[DFT (r2SCAN)] CHf6Sn (R-3, #148): unscreened free-carrier plasma energy ħω_p = 2.45 eV, smallest principal Drude plasma energy ħω_p = 2.29 eV, lowest plasmon energy = 16.60 eV, solar absorptance of an opaque sample = 48 %, luminous transmittance T_lum for a 10 nm thin film = 25 %, width of the hyperbolic region = 0.00 eV
[r²SCAN+U] MnO6ScSr2 (Fm-3m, #225): bulk elastic modulus = 163 GPa
[DFT (r2SCAN)] O8RbScSe2 (P-3, #147): electron density-of-states effective mass = 7.6 m₀, conduction-band effective DOS at room temperature = 5.2e+20 cm^-3, energy difference between the first and second conduction bands = 0.56 eV, valence-band hole effective mass = 7.9 m₀, m*_DOS,h = 15 m₀, N_V (300 K) = 1.4e+21 cm^-3
[r²SCAN+U] Ba2CrHfO6 (I4/mmm): avg. Bader charge (Ba) = 1.57 e, avg. Bader charge (Cr) = 2.10 e, avg. Bader charge (Hf) = 2.64 e, avg. Bader charge (O) = -1.31 e
[r²SCAN+rVV10] C8H20I4N2Pb (P2_1/c, #14): distance between the nearest nitrogen and hydrogen atoms = 1.03 Å, distance between the nearest hydrogen and carbon atoms = 1.09 Å, distance between the nearest hydrogen and iodine atoms = 2.56 Å, distance between the nearest lead and iodine atoms = 3.18 Å
[DFT (r2SCAN)] Ge3LaTa (P6_3/mmc, #194): closest Ge–Ge contact distance = 2.55 Å, distance between the nearest tantalum and germanium atoms = 2.65 Å, distance between the nearest lanthanum and germanium atoms = 3.21 Å
[DFT (r2SCAN)] Li14N6O3P2 (P-3, #147): pressure derivative of the band gap = 82.6 meV/GPa, computed slope of E_g versus the natural logarithm of volume = -7.34 eV, computed derivative of the smallest direct gap with respect to ln V = -1.55 eV, bulk modulus −V(∂P/∂V) = 88.9 GPa
[DFT (r2SCAN)] C3Sc6Se2 (C2/m, #12): ħω_p = 2.15 eV, square root of the mean-square Fermi velocity = 2.84 ×10⁵ m/s, λ × ρ_0 = 33.8 ×10⁻¹⁶ Ω m², ω_p,min = 1.67 eV, largest intraband plasma frequency = 2.46 eV, ρλ product along the best axis = 27.0 ×10⁻¹⁶ Ω m²
[r²SCAN+rVV10] Pr4Bi3 (I-43d): distance between the nearest praseodymium and bismuth atoms = 3.24 Å
[DFT (r2SCAN)] BiP3Sc4 (P6_3/mmc, #194): distance between the nearest scandium and phosphorus atoms = 2.60 Å, distance between the nearest scandium and bismuth atoms = 3.05 Å
[DFT (r2SCAN)] F4LuRb (Cmcm, #63): electron effective mass m* = 0.57 m₀
[DFT (r2SCAN)] Ga4IrZr (Cmcm, #63): ħω_p = 3.85 eV, square root of the mean-square Fermi velocity = 5.54 ×10⁵ m/s, λ × ρ_0 = 19.6 ×10⁻¹⁶ Ω m², ω_p,min = 2.84 eV, largest intraband plasma frequency = 4.54 eV, ρλ product along the best axis = 14.8 ×10⁻¹⁶ Ω m²